DFT results

[r²SCAN] GaGe3Sr3 (C2/m): nearest neighbours (Ga–Ge) = 2.58 Å, nearest neighbours (Ge–Ge) = 2.62 Å, nearest neighbours (Sr–Ge) = 3.04 Å, nearest neighbours (Sr–Ga) = 3.28 Å
[r²SCAN] AgNb6Se8 (P-3): nearest neighbours (Nb–Se) = 2.59 Å, nearest neighbours (Ag–Se) = 3.23 Å
[r²SCAN] Ag2Au3Zn8 (C2/m): nearest neighbours (Zn–Zn) = 2.61 Å, nearest neighbours (Ag–Zn) = 2.63 Å, nearest neighbours (Au–Zn) = 2.64 Å
[r²SCAN] MoPd2Pt (I4/mmm): nearest neighbours (Mo–Pt) = 2.71 Å, nearest neighbours (Pd–Pd) = 2.71 Å
[r2SCAN+rVV10] BaBr6NaNp (P-31c): nearest neighbours (Np–Br) = 2.90 Å, nearest neighbours (Na–Br) = 2.92 Å, nearest neighbours (Ba–Br) = 3.21 Å
[r2SCAN+rVV10] BaMg2BiSb (P3m1): nearest neighbours (Mg–Sb) = 2.89 Å, nearest neighbours (Mg–Bi) = 2.94 Å, nearest neighbours (Ba–Sb) = 3.53 Å
[r²SCAN] Ba5In (C2/m): nearest neighbours (Ba–In) = 3.62 Å, nearest neighbours (Ba–Ba) = 4.07 Å
[r2SCAN+U] BiCuF6 (R-3): nearest neighbours (Cu–F) = 1.89 Å, nearest neighbours (Bi–F) = 2.25 Å
[r2SCAN+rVV10] Br5Fr3Zn (I4/mcm): nearest neighbours (Zn–Br) = 2.40 Å, nearest neighbours (Fr–Br) = 3.62 Å
[r2SCAN+U] NaCuMnCl6 (P312): nearest neighbours (Cu–Cl) = 2.37 Å, nearest neighbours (Mn–Cl) = 2.48 Å, nearest neighbours (Na–Cl) = 2.84 Å
[r2SCAN+U] Fe2O4Sr (P21/m): nearest neighbours (Fe–O) = 1.99 Å, nearest neighbours (Sr–O) = 2.51 Å
[r²SCAN] InLa8Sc2 (C2/m): nearest neighbours (La–Sc) = 3.49 Å, nearest neighbours (La–La) = 3.52 Å, nearest neighbours (La–In) = 3.58 Å
[r²SCAN] BaCoGaMg2 (P4/mmm): nearest neighbours (Co–Ga) = 2.37 Å, nearest neighbours (Mg–Co) = 2.50 Å, nearest neighbours (Ba–Mg) = 3.45 Å
[r2SCAN+rVV10] Cs2CuNbTe4 (Fddd): nearest neighbours (Cu–Te) = 2.61 Å, nearest neighbours (Nb–Te) = 2.62 Å, nearest neighbours (Cs–Te) = 3.84 Å
[r2SCAN+rVV10] C10H16O5 (P-1): nearest neighbours (H–O) = 1.01 Å, nearest neighbours (C–H) = 1.09 Å, nearest neighbours (C–O) = 1.23 Å
[r²SCAN] BiHI3KO10 (P-1): nearest neighbours (H–O) = 0.96 Å, nearest neighbours (I–O) = 1.80 Å, nearest neighbours (Bi–O) = 2.16 Å, nearest neighbours (K–O) = 2.67 Å